{"formula": "AuMgLuS3", "sg": "R3m, no. 160", "xc": "HSEsol", "static dielectric constant": 8.6}
{"formula": "Pa3AgN4S2", "sg": "R3m, no. 160", "xc": "DFT-HSE06", "static dielectric constant": 24.0}
{"formula": "calcium perrhenate", "sg": "P-3, no. 147", "xc": "DFT-r2SCAN", "static dielectric constant": 5.8}
{"formula": "CrAl3Be18O24", "sg": "P-31m, no. 162", "xc": "r2SCAN+U, with HSE06's ε∞", "static dielectric constant": 7.6}
{"formula": "MoTa2SnS6", "sg": "P6_322, no. 182", "xc": "DFT-PBEsol", "static dielectric constant": 25.3}
{"formula": "Ti2MnO5", "sg": "C2/c, no. 15", "xc": "r2SCAN, with HSE06's ε∞", "static dielectric constant": 35.5}
{"formula": "AlYN2", "sg": "P3_121, no. 152", "xc": "DFT-HSE06", "static dielectric constant": 17.5}
{"formula": "barium tellurite", "sg": "R3c, no. 161", "xc": "DFT-r2SCAN", "static dielectric constant": 13.2, "measured": "BaTeO3 (phase not stated): static permittivity 10 (ceramic, microwave frequency)"}
{"formula": "Al2ScLa3O9", "sg": "P-3c1, no. 165", "xc": "DFT-r2SCAN", "static dielectric constant": 30.1}
{"formula": "PtRb2As2", "sg": "Cmcm, no. 63", "xc": "r2SCAN+rVV10", "static dielectric constant": 11.4}
{"formula": "cesium aluminate", "sg": "Cmce, no. 64", "xc": "r2SCAN0", "static dielectric constant": 7.3}
{"formula": "kutnahorite (CaMnC2O6)", "xc": "r2SCAN+U, with HSE06's ε∞", "static dielectric constant": 8.7}
{"formula": "W3Ta2OsAl2Mg2Ba10O30", "sg": "Immm, no. 71", "xc": "r2SCAN+U", "static dielectric constant": 31.8}
{"formula": "InFe2CuSe4", "sg": "I-42m, no. 121", "xc": "r2SCAN+U, with PBEsol+U's ε∞", "static dielectric constant": 12.2}
{"formula": "TiCuNa2O4", "sg": "P-1, no. 2", "xc": "r2SCAN, with HSE06's ε∞", "static dielectric constant": 22.6}
{"formula": "LiNbO3-type zinc metatitanate", "xc": "r2SCANh", "static dielectric constant": 32.5, "measured": "ZnTiO3 (R-3): static permittivity 20 (at 1 MHz)"}
{"formula": "AlCaAsO4", "sg": "Ccc2, no. 37", "xc": "DFT-r2SCAN", "static dielectric constant": 7.4}
{"formula": "BiAl2S4", "sg": "P4/nnc", "xc": "DFT-r2SCAN", "static dielectric constant": 13.1}
{"formula": "MoHgBa2O6", "sg": "I4/m, no. 87", "xc": "r2SCANh", "static dielectric constant": 49.2}
{"formula": "PrRuO4", "sg": "P21/c", "xc": "r2SCAN+U, with PBEsol+U's ε∞", "static dielectric constant": 37.8}
{"formula": "TiCuGdLaO6", "sg": "P1, no. 1", "xc": "r2SCAN+U, with HSE06's ε∞", "static dielectric constant": 62.1}
{"formula": "ordered Hf0.5Ti0.5O2", "sg": "C2/c, no. 15", "xc": "DFT-r2SCAN", "static dielectric constant": 27.3, "measured": "Hf0.5Ti0.5O2 (Pbcn): static permittivity 33.3 (ceramic, quenched (high) form)"}
{"formula": "CaGeO3 wollastonite", "sg": "P-1", "xc": "r2SCANh", "static dielectric constant": 7.4, "measured": "CaGeO3 (perovskite, Pnma): static permittivity 25 (approximate, decompressed high-pressure phase, infrared reflectivity)"}
{"formula": "In2MgGeN4", "sg": "Pc, no. 7", "xc": "r2SCANh", "static dielectric constant": 10.1}
{"formula": "LaNb3O6", "sg": "P6322", "xc": "DFT-HSE06", "static dielectric constant": 13.4}
{"formula": "CrVO4-type iron(III) vanadate", "xc": "r2SCAN+U, with HSE06's ε∞", "static dielectric constant": 14.5}
{"formula": "MgWO4", "sg": "C2/m", "xc": "r2SCAN+U", "static dielectric constant": 6.7, "measured": "MgWO4 (P2/c): static permittivity 18 (298 K, component eps11, 5-500 kHz)"}
{"formula": "NaSrP", "sg": "P-62m", "xc": "r2SCAN+rVV10", "static dielectric constant": 15.3}
{"formula": "Sr3Mn2O7", "sg": "I4/mmm", "xc": "r2SCAN, with PBEsol+U's ε∞", "static dielectric constant": 34.1}
{"formula": "Al2Mg3N4", "sg": "P-3m1, no. 164", "xc": "DFT-HSE06", "static dielectric constant": 15.4}
{"formula": "Mg2Ti3O8", "sg": "P31c", "xc": "r2SCANh", "static dielectric constant": 30.3}
{"formula": "RbTlEr4Ta2W4O24", "sg": "C2", "xc": "PBE0", "static dielectric constant": 16.2}